DFT results

r2SCAN gives ZrTi4Ni [P4/mmm] a Ni NQCC (absolute value) of 10.9 MHz and a frequency of the uppermost Ni NQR line of 5.45 MHz.
r2SCAN+rVV10 gives C28H24Cl2CuN16O8 [P-1] a Cl NQCC (absolute value) of 1.47 MHz and a frequency of the uppermost Cl NQR line of 0.768 MHz.
r2SCAN predicts that Ti2TaB [Cmcm] has a Ta NQCC (absolute value) of 1836 MHz, a frequency of the uppermost Ta NQR line of 354 MHz, an electric field gradient (EFG) V_zz at boron nuclei of 0.32 ×10²¹ V/m², an asymmetry parameter η of the B EFG tensor of 0.82, a B NQCC (absolute value) of 0.312 MHz and a frequency of the uppermost B NQR line of 0.173 MHz.
r2SCAN gives La2Ir4Ga3Al [P-4m2] an Al NQCC (absolute value) of 1.05 MHz and a frequency of the uppermost Al NQR line of 0.316 MHz.
r2SCAN+U gives MgMnB2O5 [P-1] a Mn NQCC (absolute value) of 19.7 MHz and a frequency of the uppermost Mn NQR line of 5.87 MHz.
r2SCAN gives BaRu2Si2 [Fddd] a Ru NQCC (absolute value) of 78.6 MHz, a frequency of the uppermost Ru NQR line of 22.5 MHz, an electric field gradient (EFG) V_zz at silicon nuclei of 4.95 ×10²¹ V/m² and an asymmetry parameter η of the Si EFG tensor of 0.80.
r2SCAN gives Sc2MoIr5B2 [P4/mbm] a Mo NQCC (absolute value) of 1.29 MHz, a frequency of the uppermost Mo NQR line of 0.387 MHz, an electric field gradient (EFG) V_zz at boron nuclei of -0.45 ×10²¹ V/m², an asymmetry parameter η of the B EFG tensor of 0.58, a B NQCC (absolute value) of 0.437 MHz and a frequency of the uppermost B NQR line of 0.231 MHz.
r2SCAN gives CaNi2Cu3 [P6/mmm] a Ni NQCC (absolute value) of 3.89 MHz, a frequency of the uppermost Ni NQR line of 1.95 MHz, an electric field gradient (EFG) V_zz at copper nuclei of 4.35 ×10²¹ V/m², an asymmetry parameter η of the Cu EFG tensor of 0.70, a Cu NQCC (absolute value) of 23.2 MHz and a frequency of the uppermost Cu NQR line of 12.5 MHz.
r2SCAN predicts that Ba2SrPoO6 [R-3] has an O NQCC (absolute value) of 6.47 MHz and a frequency of the uppermost O NQR line of 1.94 MHz.
r2SCAN+rVV10 predicts that RbLuAs2S7 [C2] has a Lu NQCC (absolute value) of 439 MHz, a frequency of the uppermost Lu NQR line of 93.3 MHz, an electric field gradient (EFG) V_zz at arsenic nuclei of 8.12 ×10²¹ V/m², an asymmetry parameter η of the As EFG tensor of 0.09, an As NQCC (absolute value) of 61.1 MHz and a frequency of the uppermost As NQR line of 30.6 MHz.
r2SCAN+rVV10 predicts that C10H13NO [P21] has a N NQCC (absolute value) of 3.42 MHz and a frequency of the uppermost N NQR line of 2.81 MHz.
r2SCAN predicts that Ba2Pd6AgB [R-3m] has a Pd NQCC (absolute value) of 113 MHz, a frequency of the uppermost Pd NQR line of 32.9 MHz, an electric field gradient (EFG) V_zz at silver nuclei of -14.2 ×10²¹ V/m², an asymmetry parameter η of the Ag EFG tensor of 0.00 and an electric field gradient (EFG) V_zz at boron nuclei of 0.00 ×10²¹ V/m².
r2SCAN+U predicts that CaLaMnTiO6 [Pc] has a La NQCC (absolute value) of 55.8 MHz, a frequency of the uppermost La NQR line of 11.1 MHz, an electric field gradient (EFG) V_zz at manganese nuclei of 6.04 ×10²¹ V/m², an asymmetry parameter η of the Mn EFG tensor of 0.21, a Mn NQCC (absolute value) of 48.2 MHz and a frequency of the uppermost Mn NQR line of 14.3 MHz.
r2SCAN+U+rVV10 predicts that Cs2NiBrCl6 [I4/mmm] has a Ni NQCC (absolute value) of 50.9 MHz, a frequency of the uppermost Ni NQR line of 25.4 MHz, an electric field gradient (EFG) V_zz at bromine nuclei of 117 ×10²¹ V/m², an asymmetry parameter η of the Br EFG tensor of 0.00, a Br NQCC (absolute value) of 876 MHz and a frequency of the uppermost Br NQR line of 438 MHz.
r2SCAN predicts that TiNbCAs [P6_3mc] has a Nb NQCC (absolute value) of 6.41 MHz, a frequency of the uppermost Nb NQR line of 1.07 MHz, an electric field gradient (EFG) V_zz at carbon nuclei of 0.21 ×10²¹ V/m², an asymmetry parameter η of the C EFG tensor of 0.00, an electric field gradient (EFG) V_zz at arsenic nuclei of -6.25 ×10²¹ V/m² and an asymmetry parameter η of the As EFG tensor of 0.00.
r2SCAN+rVV10 gives BaCoSn [P4/nmm] a Co NQCC (absolute value) of 16.9 MHz, a frequency of the uppermost Co NQR line of 3.62 MHz, an electric field gradient (EFG) V_zz at tin nuclei of 2.58 ×10²¹ V/m² and an asymmetry parameter η of the Sn EFG tensor of 0.59.
r2SCAN gives LaSc2S4 [Cmcm] a Sc NQCC (absolute value) of 4.63 MHz and a frequency of the uppermost Sc NQR line of 0.989 MHz.
r2SCAN gives ScMnCoSi2 [I-4m2] a Mn NQCC (absolute value) of 12.3 MHz, a frequency of the uppermost Mn NQR line of 3.68 MHz, an electric field gradient (EFG) V_zz at cobalt nuclei of 4.11 ×10²¹ V/m², an asymmetry parameter η of the Co EFG tensor of 0.00, a Co NQCC (absolute value) of 41.7 MHz and a frequency of the uppermost Co NQR line of 8.95 MHz.
r2SCAN+rVV10 predicts that C21H13ClO [P-1] has a Cl NQCC (absolute value) of 67.4 MHz and a frequency of the uppermost Cl NQR line of 33.8 MHz.
r2SCAN gives ScZnSb2 [Cm] a Zn NQCC (absolute value) of 10.3 MHz and a frequency of the uppermost Zn NQR line of 3.09 MHz.
r2SCAN+rVV10 predicts that Cs3Re2NCl10 [I4/mmm] has a N NQCC (absolute value) of 2.62 MHz and a frequency of the uppermost N NQR line of 1.97 MHz.
r2SCAN+rVV10 gives CsMnAs [P4/nmm] a Mn NQCC (absolute value) of 20.2 MHz, a frequency of the uppermost Mn NQR line of 6.07 MHz, an electric field gradient (EFG) V_zz at arsenic nuclei of -0.21 ×10²¹ V/m², an asymmetry parameter η of the As EFG tensor of 0.00, an As NQCC (absolute value) of 1.54 MHz and a frequency of the uppermost As NQR line of 0.772 MHz.
r2SCAN+rVV10 gives C6H14Cl2Na2O9S2 [C2/c] a S NQCC (absolute value) of 3.03 MHz, a frequency of the uppermost S NQR line of 1.56 MHz, an electric field gradient (EFG) V_zz at chlorine nuclei of 34.4 ×10²¹ V/m², an asymmetry parameter η of the Cl EFG tensor of 0.07, a Cl NQCC (absolute value) of 67.9 MHz and a frequency of the uppermost Cl NQR line of 34.0 MHz.
r2SCAN+rVV10 predicts that Tl3Cr2ZrSe6 [C2/m] has a Zr NQCC (absolute value) of 3.38 MHz and a frequency of the uppermost Zr NQR line of 0.950 MHz.
r2SCAN+U predicts that KCrUO6 [P2_1/c] has a Cr NQCC (absolute value) of 37.9 MHz and a frequency of the uppermost Cr NQR line of 19.0 MHz.
r2SCAN+rVV10 predicts that Sc2BiSb [P6_3/mmc] has a Bi NQCC (absolute value) of 48.2 MHz, a frequency of the uppermost Bi NQR line of 8.03 MHz, an electric field gradient (EFG) V_zz at antimony nuclei of 1.88 ×10²¹ V/m², an asymmetry parameter η of the Sb EFG tensor of 0.00, a Sb NQCC (absolute value) of 24.6 MHz and a frequency of the uppermost Sb NQR line of 7.39 MHz.
r2SCAN+rVV10 predicts that Tl2PbZrSe4 [C2/c] has a Zr NQCC (absolute value) of 2.76 MHz and a frequency of the uppermost Zr NQR line of 0.758 MHz.
r2SCAN predicts that Zr2NiZn6 [P-3m1] has a Ni NQCC (absolute value) of 0.512 MHz, a frequency of the uppermost Ni NQR line of 0.256 MHz, an electric field gradient (EFG) V_zz at zinc nuclei of -1.46 ×10²¹ V/m², an asymmetry parameter η of the Zn EFG tensor of 0.99, a Zn NQCC (absolute value) of 4.32 MHz and a frequency of the uppermost Zn NQR line of 1.14 MHz.
r2SCAN gives CaLaPd4Ge2 [P-6m2] a La NQCC (absolute value) of 63.0 MHz, a frequency of the uppermost La NQR line of 13.5 MHz, an electric field gradient (EFG) V_zz at germanium nuclei of 7.43 ×10²¹ V/m², an asymmetry parameter η of the Ge EFG tensor of 0.00, a Ge NQCC (absolute value) of 35.2 MHz and a frequency of the uppermost Ge NQR line of 5.87 MHz.
r2SCAN predicts that Ni2GeSe3 [Imm2] has a Ge NQCC (absolute value) of 15.2 MHz and a frequency of the uppermost Ge NQR line of 2.44 MHz.
r2SCAN+U gives LaBiMn2O6 [Pmc2_1] a Bi NQCC (absolute value) of 121 MHz, a frequency of the uppermost Bi NQR line of 20.1 MHz, an electric field gradient (EFG) V_zz at manganese nuclei of -1.10 ×10²¹ V/m², an asymmetry parameter η of the Mn EFG tensor of 0.27, a Mn NQCC (absolute value) of 8.81 MHz and a frequency of the uppermost Mn NQR line of 2.61 MHz.
r2SCAN predicts that AcZnAsO [P4/nmm] has an O NQCC (absolute value) of 0.429 MHz and a frequency of the uppermost O NQR line of 0.129 MHz.